Simulation summary

Si_Ni substitutional defect at the Σ7 (321)[-111] symmetric tilt GB in NiAl (CsCl type), one solute per 0.92 nm² of boundary area / RPBE (remark: not checked against measurements) / min E_seg vs. substitutional solute in bulk NiAl (E_seg < 0: segregation favored) -1.20 eV